Q: What does DFT-r2SCAN give for osbornite (titanium(III) nitride) (remark: doubtful: it includes the strain energy of another functional's geometry)?
A: The heat of formation is -1.92 eV/atom.
Experiment gives TiN (Fm-3m) a formation enthalpy of -336.4 kJ/mol (298 K).